DFT results

We ran GGA-PBEsol on Ca2IrGaO6 (C2/m) and found that its magnetization M is 0.16 Bohr magnetons per atom.